Calculated properties

BaHgFeAs2 (F222)
functional: DFT-PBE
remark: doubtful
electronic density of states near the Fermi level (within about 0.4 eV): 0.719 states/eV per atom